Relaxed structures from a DFT study of interstitial H near the interface of amorphous Al2O3 on amorphous SiO2

They can include metastable forms and reference structures, such as a clean host or a free molecule. Learned potentials proposed many of the starting structures, and made any amorphous part.

A periodic cell (Al52HO148Si35, charge +1), relaxed in r2SCAN:
236
Lattice="11 0 0 0 11 0 0 0 24.3453" pbc="T T T"
Al 5.346 0.998 0.133
Al 2.491 2.909 0.143
Al 2.402 8.406 0.062
O 2.872 6.34 0.201
Si 7.111 7.416 0.246
O 1.034 1.946 0.341
Si 8.879 5.148 0.413
O 4.203 8.702 0.354
O 4.072 2.166 0.502
Al 5.973 4.817 0.59
O 2.392 10.283 0.592
Al 0.885 0.205 0.742
Al 10.503 2.803 0.831
O 9.424 1.526 1.148
O 7.629 4.347 1.13
O 6.051 6.544 1.171
Al 9.816 7.771 1.26
O 8.064 8.312 1.252
O 9.548 6.035 1.63
Al 3.844 9.996 1.629
O 5.134 0.191 1.732
O 1.852 7.991 1.696
O 2.62 3.699 1.764
Al 2.371 6.307 1.942
O 5.416 4.112 2.08
Al 4.154 2.949 2.189
O 10.904 3.537 2.381
O 0.613 10.855 2.485
Al 8.5 1.266 2.553
O 10.5 8.54 2.614
Al 7.382 9.099 2.841
O 7.485 10.838 2.776
O 1.171 5.527 2.948
Al 5.418 6.779 2.92
O 5.765 8.475 2.932
Al 1.248 9.183 2.884
Al 7.116 4.11 3.003
Al 10.308 5.14 2.99
O 7.076 2.273 3.084
Al 1.498 3.674 3.199
O 3.674 6.429 3.182
O 3.055 9.865 3.186
Al 5.919 0.864 3.264
O 4.41 1.985 3.631
O 8.748 4.381 3.676
Al 0.314 0.862 3.908
O 9.598 1.358 3.946
O 1.649 1.984 3.882
O 6.361 5.617 3.922
O 8.359 8.375 4.085
O 10.149 6.266 4.318
Al 10.181 7.993 4.341
O 2.756 4.059 4.427
O 0.971 8.535 4.516
Al 3.857 10.27 4.695
O 5.541 10.821 4.674
Al 3.022 5.745 4.782
Al 3.149 2.328 4.99
Al 9.121 5.186 5.343
Al 9.405 2.371 5.393
O 10.867 3.326 5.388
O 0.238 10.885 5.439
O 2.985 0.524 5.599
O 3.55 8.786 5.621
O 4.403 5.695 5.814
Al 6.215 5.934 5.762
Al 7.872 8.211 5.803
O 8.366 3.642 6.047
O 7.995 6.385 6.013
Al 1.862 8.313 5.973
O 1.984 6.572 6.12
O 7.963 10.037 6.104
Al 6.492 0.026 6.223
O 6.092 7.723 6.157
O 9.827 8.345 6.177
Al 9.684 10.423 6.432
Al 1.582 0.14 6.579
O 6.544 1.667 6.595
O 9.493 1.232 6.722
O 3.526 2.951 6.682
O 10.291 5.474 6.721
Al 4.716 8.508 6.901
Al 10.982 3.922 7.011
O 6.098 4.592 7.027
Al 7.108 3.162 7.15
Al 4.335 4.541 7.264
O 1.671 9.504 7.346
O 5.584 9.988 7.254
Al 9.806 6.905 7.607
O 1.259 1.448 7.693
O 1.549 4.226 7.673
Al 1.837 5.938 7.842
Al 2.512 2.796 8.24
O 10.111 10.478 8.177
Al 10.499 1.309 8.323
O 3.545 5.877 8.327
O 10.127 3.106 8.364
O 0.457 6.968 8.446
O 8.747 8.115 8.508
O 3.981 8.747 8.531
O 8.71 5.69 8.751
O 7.358 3.284 8.956
O 4.244 3.616 8.976
Al 2.41 9.38 9.008
Al 5.696 9.611 8.995
Al 8.922 9.708 9.217
Al 8.979 4.04 9.335
O 7.311 10.394 9.312
Al 7.732 6.993 9.401
O 6.209 7.917 9.619
O 5.043 0.124 9.708
Al 5.827 3.644 9.828
O 1.916 2.721 9.929
O 2.412 10.854 9.963
Al 3.713 5.329 10.116
O 10.818 1.03 10.171
O 1.747 5.45 10.153
Al 0.67 6.877 10.221
O 1.882 8.208 10.306
O 5.613 5.285 10.393
Al 6.658 0.648 10.504
Al 1.565 1.234 10.802
O 9.503 9.863 10.832
O 8.28 1.229 10.925
O 9.773 4.149 10.889
O 5.903 2.405 11.107
O 7.773 6.745 11.137
O 3.992 6.861 11.118
Al 4.01 10.825 11.094
Si 9.636 0.411 11.198
Al 5.847 6.964 11.212
O 10.319 7.248 11.181
Al 1.502 3.953 11.254
Si 2.925 7.981 11.612
O 3.307 4.146 11.679
O 3.682 9.322 11.875
O 5.809 10.906 11.935
O 3.082 0.986 12.053
Si 9.051 7.072 12.137
O 0.93 2.364 12.187
O 7.58 3.985 12.243
Si 9.163 4.289 12.383
Si 6.425 2.959 12.598
O 0.891 4.953 12.587
O 10.169 0.618 12.715
O 1.998 7.381 12.778
O 6.005 7.76 12.784
O 9.253 5.752 13.05
O 8.584 8.248 13.146
Si 10.77 2.009 13.3
O 5.297 3.859 13.337
Si 3.692 4.015 13.272
O 9.721 3.202 13.412
Si 6.086 0.24 13.492
O 6.848 1.687 13.514
Si 1.643 5.977 13.539
Si 3.235 1.099 13.683
Si 7.081 8.414 13.773
O 3.098 2.68 14.006
O 3.058 5.298 14.045
O 6.883 10.009 14.131
O 4.644 0.49 14.181
O 2.117 0.193 14.414
O 0.148 1.752 14.848
O 0.675 6.402 14.757
O 7.04 7.705 15.246
Si 1.064 0.638 15.554
O 0.231 10.389 16.127
Si 0.004 6.541 16.179
O 10.326 7.988 16.445
O 9.829 5.434 16.486
O 1.857 1.295 16.778
Si 6.826 7.868 16.818
Si 10.686 9.362 17.228
O 1.13 6.302 17.301
O 5.396 7.263 17.255
O 7.053 9.43 17.282
O 8.16 1.187 17.562
O 1.734 3.743 17.627
O 7.811 6.782 17.584
Si 8.775 5.517 17.683
O 3.19 8.32 17.909
O 8.22 4.038 18.014
O 9.413 9.935 18.031
Si 7.945 10.593 18.041
Si 1.897 2.209 18.079
Si 1.869 5.226 18.223
O 3.411 5.689 18.302
Si 4.206 7.118 18.308
O 0.693 8.986 18.427
Si 8.011 2.488 18.58
O 3.32 1.992 18.822
Si 2.192 8.989 18.984
O 9.709 6.268 19.05
H 9.47 7.209 19.078
O 0.763 1.728 19.158
O 6.52 2.283 19.198
O 2.618 10.5 19.252
O 7.283 10.77 19.519
O 1.047 5.185 19.65
O 9.062 2.357 19.82
Si 3.335 0.78 19.902
O 4.704 7.285 19.853
Si 6.332 0.948 20.136
O 4.835 0.392 20.212
O 2.302 8.086 20.328
Si 10.717 5.686 20.381
Si 0.815 1.444 20.772
O 9.612 4.665 20.905
Si 3.642 7.525 21.073
O 2.389 1.237 21.161
Si 9.58 3.085 21.186
O 10.919 0.207 21.262
O 0.128 2.717 21.497
O 0.001 6.742 21.499
O 6.655 1.351 21.63
O 3.349 6.188 21.912
O 4.282 8.642 22.043
O 10.016 8.981 22.01
O 8.629 2.758 22.43
Si 10.113 10.517 22.505
Si 0.047 7.899 22.646
O 8.642 0.144 22.721
Si 7.722 1.465 22.824
O 1.567 8.338 22.914
O 2.476 4.068 23.243
Si 3.418 5.363 23.307
Si 5.052 9.154 23.342
O 5.136 10.726 23.35
O 6.461 8.356 23.485
O 4.952 4.912 23.588
O 8.005 6.241 23.874
O 10.865 10.512 23.911
O 10.471 7.456 24.072
O 6.879 1.72 24.167
O 9.985 4.173 24.196

A periodic cell (Al52HO148Si35, charge -1), relaxed in r2SCAN:
236
Lattice="11 0 0 0 11 0 0 0 24.3453" pbc="T T T"
Al 2.394 8.386 0.042
Al 5.402 0.999 0.103
Al 2.512 2.871 0.128
O 2.9 6.312 0.221
O 1.046 1.927 0.344
Si 7.117 7.411 0.253
Si 8.902 5.154 0.398
O 4.199 8.697 0.382
O 4.104 2.144 0.489
Al 6.002 4.812 0.572
O 2.378 10.285 0.584
Al 0.862 0.19 0.735
Al 10.52 2.792 0.821
O 7.655 4.348 1.139
O 9.468 1.503 1.178
O 6.055 6.537 1.183
Al 9.832 7.783 1.24
O 8.066 8.299 1.272
O 9.56 6.039 1.633
Al 3.832 10.03 1.59
O 5.156 0.192 1.726
O 1.855 7.98 1.694
O 2.64 3.644 1.77
Al 2.387 6.306 1.936
O 5.441 4.094 2.067
Al 4.187 2.921 2.161
O 10.921 3.521 2.386
O 0.623 10.842 2.494
Al 8.512 1.245 2.552
O 10.508 8.529 2.62
Al 7.4 9.074 2.848
O 7.499 10.817 2.791
O 1.195 5.51 2.943
Al 5.426 6.756 2.919
Al 1.258 9.171 2.873
Al 7.137 4.096 2.981
Al 10.325 5.131 2.973
O 5.795 8.441 2.996
O 7.091 2.256 3.083
Al 1.518 3.656 3.186
O 3.681 6.417 3.194
O 3.073 9.86 3.167
Al 5.932 0.847 3.255
O 4.423 1.976 3.627
O 8.764 4.368 3.675
Al 0.316 0.85 3.904
O 1.653 1.968 3.897
O 6.368 5.59 3.923
O 9.598 1.336 3.959
O 8.384 8.362 4.096
O 10.175 6.244 4.32
Al 10.198 7.974 4.335
O 2.75 4.045 4.442
O 0.991 8.518 4.514
Al 3.87 10.246 4.677
O 5.549 10.811 4.673
Al 3.018 5.731 4.785
Al 3.159 2.312 4.979
Al 9.135 5.164 5.333
Al 9.408 2.352 5.398
O 10.869 3.303 5.397
O 0.241 10.868 5.437
O 2.998 0.5 5.59
O 3.562 8.767 5.616
O 4.407 5.68 5.811
Al 6.222 5.913 5.751
Al 7.885 8.189 5.804
O 8.367 3.622 6.045
O 8.005 6.363 5.999
Al 1.874 8.291 5.975
O 7.97 10.015 6.109
Al 6.498 0.005 6.218
O 1.992 6.556 6.15
O 6.106 7.699 6.174
O 9.842 8.325 6.18
Al 9.693 10.402 6.429
Al 1.591 0.124 6.565
O 6.551 1.644 6.595
O 9.493 1.211 6.726
O 3.541 2.925 6.677
O 10.292 5.454 6.723
Al 4.725 8.49 6.899
Al 10.995 3.909 7.01
O 6.102 4.572 7.016
Al 7.107 3.142 7.143
Al 4.34 4.525 7.257
O 1.679 9.492 7.339
O 5.591 9.972 7.253
Al 9.806 6.887 7.607
O 1.265 1.43 7.68
O 1.566 4.206 7.663
Al 1.844 5.917 7.895
Al 2.525 2.772 8.232
O 10.115 10.456 8.173
Al 10.506 1.291 8.319
O 3.57 5.857 8.325
O 10.133 3.092 8.356
O 0.441 6.95 8.458
O 8.737 8.101 8.497
O 3.982 8.736 8.522
O 8.693 5.677 8.733
O 7.357 3.262 8.946
O 4.255 3.589 8.967
Al 2.415 9.377 9.002
Al 5.693 9.596 8.998
Al 8.919 9.691 9.212
Al 8.973 4.028 9.316
O 7.308 10.379 9.315
Al 7.722 6.98 9.397
O 6.202 7.905 9.616
O 5.041 0.11 9.709
Al 5.833 3.622 9.831
O 1.92 2.7 9.916
O 2.413 10.85 9.954
Al 3.73 5.309 10.114
O 1.752 5.44 10.095
O 10.819 1.017 10.158
Al 0.663 6.866 10.24
O 1.887 8.193 10.277
O 5.623 5.266 10.384
Al 6.654 0.63 10.518
Al 1.564 1.221 10.812
O 9.51 9.849 10.819
O 8.28 1.208 10.922
O 9.749 4.138 10.866
O 5.891 2.381 11.104
O 7.767 6.737 11.128
O 4.001 6.843 11.099
Al 4.014 10.821 11.107
Si 9.64 0.396 11.192
Al 1.5 3.941 11.229
Al 5.856 6.95 11.229
O 10.3 7.246 11.176
Si 2.931 7.963 11.586
O 3.299 4.142 11.656
O 3.696 9.299 11.841
O 5.796 10.895 11.941
O 3.049 0.949 12.069
Si 9.037 7.064 12.148
O 0.922 2.366 12.168
O 7.555 3.96 12.215
Si 9.139 4.27 12.364
O 0.864 4.971 12.509
Si 6.402 2.943 12.606
O 10.194 0.597 12.695
O 1.979 7.367 12.716
O 6.002 7.724 12.802
O 9.226 5.727 13.027
O 8.56 8.234 13.146
Si 10.768 1.998 13.295
O 5.272 3.861 13.315
Si 3.663 4.019 13.264
O 9.695 3.168 13.367
Si 6.07 0.211 13.51
O 6.823 1.668 13.512
Si 1.575 5.987 13.515
Si 3.206 1.086 13.709
Si 7.067 8.361 13.835
O 3.084 2.677 13.982
O 2.996 5.295 14.01
O 6.856 9.974 14.135
O 4.622 0.475 14.176
O 2.094 0.206 14.461
O 0.554 6.463 14.633
O 0.136 1.76 14.832
O 7.037 7.645 15.273
Si 1.026 0.661 15.608
Si 10.95 6.538 16.129
O 0.187 10.425 16.159
O 9.874 5.385 16.419
O 10.313 8.016 16.388
O 1.817 1.399 16.779
Si 6.956 7.67 16.9
O 1.251 6.369 17.061
O 5.463 7.162 17.311
O 7.169 9.261 17.332
Si 10.688 9.326 17.255
O 7.9 6.557 17.549
O 8.122 1.042 17.564
O 1.714 3.841 17.693
O 8.181 3.832 17.726
Si 9 5.338 17.867
O 3.374 8.444 17.985
Si 1.866 2.308 18.1
O 9.492 9.947 18.13
Si 7.972 10.471 18.098
Si 1.762 5.378 18.219
O 0.83 8.984 18.319
O 3.333 5.79 18.374
Si 4.262 7.126 18.353
Si 7.991 2.428 18.485
O 3.301 2.032 18.808
Si 2.262 9.036 18.993
O 0.741 1.773 19.158
O 6.502 2.202 19.15
O 2.558 10.562 19.352
O 0.832 5.501 19.518
O 7.232 10.675 19.546
O 9.663 7.439 19.616
O 9.009 2.388 19.783
Si 3.297 0.861 19.929
O 4.752 7.263 19.913
Si 6.318 0.905 20.113
Si 10.302 5.979 20.053
O 4.788 0.434 20.253
O 2.335 8.117 20.335
H 9.796 8.158 20.251
Si 0.774 1.583 20.782
O 9.372 4.829 20.865
Si 9.494 3.265 21.083
Si 3.642 7.506 21.073
O 2.365 1.403 21.173
O 10.982 0.299 21.348
O 0.047 2.868 21.422
O 6.659 1.298 21.618
O 10.957 6.545 21.578
O 3.358 6.171 21.926
O 10.107 8.982 21.968
O 4.261 8.61 22.088
O 8.608 2.805 22.378
Si 10.158 10.506 22.5
Si 0.044 7.76 22.576
O 8.688 0.154 22.712
Si 7.766 1.482 22.758
O 1.553 8.263 22.927
O 2.49 4.046 23.26
Si 3.422 5.345 23.301
Si 5.044 9.139 23.354
O 5.114 10.711 23.372
O 6.464 8.366 23.515
O 4.959 4.892 23.596
O 7.987 6.226 23.884
O 10.833 10.463 23.955
O 6.933 1.706 24.139
O 10.43 7.47 24.055
O 10.003 4.164 24.216

A periodic cell (Al52HO148Si35, net moment 1 μB), relaxed in HSE06:
236
Lattice="11 0 0 0 11 0 0 0 24.3453" pbc="T T T"
Al 5.413 1.042 0.086
Al 2.418 8.436 0.112
Al 2.512 2.905 0.152
O 2.883 6.358 0.249
Si 7.12 7.441 0.296
O 1.044 1.964 0.361
Si 8.876 5.158 0.435
O 4.209 8.753 0.383
O 4.111 2.18 0.49
Al 5.962 4.844 0.617
O 2.377 10.318 0.621
Al 0.858 0.223 0.744
Al 10.508 2.801 0.849
O 9.466 1.506 1.204
O 7.617 4.385 1.161
O 6.05 6.565 1.207
O 8.056 8.315 1.332
Al 9.801 7.793 1.355
O 9.584 6.033 1.639
Al 3.844 10.084 1.612
O 5.177 0.24 1.715
O 1.882 8.018 1.75
O 2.643 3.658 1.788
Al 2.387 6.338 1.977
O 5.424 4.113 2.102
Al 4.182 2.928 2.183
O 10.923 3.541 2.396
O 0.617 10.869 2.502
Al 8.516 1.262 2.586
O 10.516 8.562 2.686
O 7.496 10.841 2.819
Al 7.387 9.102 2.905
Al 1.268 9.21 2.914
Al 7.127 4.12 3.012
Al 10.33 5.138 3.001
O 1.195 5.521 2.956
Al 5.428 6.78 2.958
O 5.788 8.464 3.02
O 7.092 2.279 3.087
Al 1.523 3.674 3.204
O 3.687 6.431 3.221
O 3.087 9.914 3.187
Al 5.935 0.873 3.271
O 4.419 1.982 3.642
O 8.761 4.39 3.686
Al 0.318 0.873 3.923
O 1.652 1.992 3.915
O 6.371 5.609 3.945
O 9.602 1.357 3.982
O 8.386 8.378 4.126
O 10.173 6.264 4.33
Al 10.212 7.992 4.386
O 2.76 4.06 4.451
O 1.009 8.543 4.548
Al 3.879 10.283 4.702
O 5.559 10.839 4.691
Al 3.039 5.738 4.81
Al 3.156 2.33 4.999
Al 9.414 2.373 5.419
O 10.864 3.335 5.404
Al 9.141 5.18 5.35
O 0.245 10.887 5.452
O 2.997 0.525 5.61
O 3.581 8.795 5.628
O 4.422 5.692 5.836
Al 6.233 5.927 5.779
Al 7.899 8.201 5.835
O 8.013 6.375 6.021
Al 1.903 8.312 5.995
O 8.374 3.642 6.059
O 7.982 10.03 6.128
Al 6.513 0.023 6.237
O 2.014 6.575 6.156
O 6.12 7.712 6.193
O 9.848 8.337 6.204
Al 9.698 10.428 6.444
Al 1.593 0.139 6.585
O 6.575 1.659 6.608
O 9.506 1.232 6.74
O 3.538 2.946 6.693
O 10.306 5.473 6.73
Al 4.743 8.512 6.906
Al 10.989 3.922 7.024
O 6.108 4.58 7.032
Al 7.119 3.158 7.16
Al 4.348 4.531 7.278
O 5.605 9.989 7.267
O 1.697 9.508 7.355
Al 9.822 6.895 7.626
O 1.269 1.446 7.695
O 1.558 4.217 7.678
Al 1.848 5.924 7.883
Al 2.522 2.791 8.245
O 10.118 10.477 8.182
Al 10.514 1.307 8.331
O 3.559 5.849 8.341
O 10.133 3.104 8.37
O 0.46 6.95 8.47
O 8.757 8.109 8.508
O 3.998 8.74 8.526
O 8.718 5.689 8.746
O 7.364 3.284 8.96
O 4.261 3.593 8.982
Al 2.433 9.379 9.015
Al 5.708 9.593 9.008
Al 8.932 9.7 9.22
Al 8.979 4.041 9.333
O 7.317 10.366 9.337
Al 7.745 6.988 9.402
O 6.217 7.893 9.604
O 5.056 0.1 9.723
Al 5.838 3.622 9.844
O 1.93 2.709 9.931
O 2.425 10.852 9.962
Al 3.726 5.303 10.122
O 1.755 5.437 10.141
O 10.83 1.022 10.166
Al 0.677 6.866 10.249
O 1.895 8.197 10.291
O 5.62 5.262 10.395
Al 6.664 0.618 10.531
Al 1.575 1.224 10.81
O 9.53 9.852 10.822
O 8.289 1.2 10.918
O 9.745 4.143 10.886
O 5.917 2.379 11.116
O 7.776 6.729 11.129
O 4.003 6.845 11.09
Al 4.018 10.815 11.107
Si 9.65 0.397 11.19
Al 5.854 6.942 11.197
O 10.313 7.242 11.187
Al 1.52 3.94 11.258
Si 2.941 7.96 11.592
O 3.318 4.133 11.676
O 3.692 9.3 11.85
O 5.798 10.894 11.952
O 3.068 0.955 12.064
Si 9.043 7.059 12.143
O 0.932 2.356 12.177
O 7.568 3.956 12.262
Si 9.148 4.273 12.383
Si 6.421 2.926 12.619
O 0.9 4.949 12.567
O 10.187 0.603 12.696
O 2.008 7.353 12.735
O 5.988 7.742 12.751
O 9.244 5.734 13.038
O 8.55 8.222 13.146
Si 10.772 1.995 13.292
O 5.288 3.826 13.341
Si 3.688 3.997 13.276
O 9.721 3.18 13.389
Si 6.067 0.205 13.517
O 6.833 1.649 13.527
Si 1.64 5.971 13.535
Si 3.213 1.075 13.699
Si 7.043 8.361 13.784
O 3.089 2.661 13.992
O 3.054 5.283 14.031
O 6.845 9.959 14.14
O 4.622 0.466 14.189
O 2.088 0.177 14.417
O 0.68 6.44 14.716
O 0.126 1.731 14.831
O 6.955 7.602 15.207
Si 1.035 0.628 15.566
Si 10.916 6.511 16.116
O 9.764 5.372 16.224
O 0.201 10.404 16.16
O 10.296 7.989 16.358
O 1.862 1.372 16.71
Si 6.833 7.643 16.809
O 1.03 6.282 17.243
Si 10.672 9.302 17.222
O 5.372 7.12 17.264
O 7.09 9.197 17.28
O 8.062 0.953 17.442
O 7.968 3.704 17.402
O 7.78 6.495 17.45
Si 8.731 5.181 17.484
O 1.626 3.784 17.717
O 3.271 8.356 17.946
Si 1.856 2.241 18.046
Si 7.914 10.403 18.015
O 9.423 9.857 18.071
Si 7.89 2.353 18.305
Si 1.731 5.29 18.275
O 3.291 5.719 18.329
Si 4.189 7.073 18.327
O 0.762 8.971 18.344
O 3.283 2.015 18.779
O 6.443 2.132 19.028
Si 2.218 9.006 18.975
O 0.723 1.652 19.058
O 2.569 10.531 19.254
O 8.96 2.491 19.544
O 7.195 10.631 19.462
O 9.928 7.147 19.595
O 0.943 5.38 19.686
Si 3.278 0.822 19.873
O 4.697 7.226 19.874
Si 6.282 0.857 20.028
H 9.831 7.997 20.035
O 4.763 0.391 20.206
O 2.327 8.134 20.348
Si 10.635 5.974 20.451
Si 0.748 1.494 20.678
O 9.516 4.822 20.701
Si 9.484 3.235 20.903
O 2.323 1.335 21.106
Si 3.65 7.529 21.082
O 10.925 0.232 21.218
O 0.008 2.795 21.267
O 6.66 1.276 21.507
O 0.079 6.525 21.897
O 3.342 6.216 21.955
O 10.117 8.967 21.993
O 4.335 8.62 22.059
O 8.567 2.83 22.176
Si 10.148 10.531 22.456
O 8.69 0.199 22.653
Si 7.746 1.513 22.652
Si 0.103 7.892 22.742
O 1.616 8.381 22.966
O 2.481 4.088 23.287
Si 3.409 5.389 23.336
Si 5.063 9.172 23.357
O 5.13 10.742 23.361
O 4.945 4.942 23.623
O 6.481 8.4 23.554
O 8.028 6.283 23.922
O 10.879 10.574 23.869
O 6.918 1.771 24.019
O 9.927 4.135 24.217
O 10.506 7.648 24.2
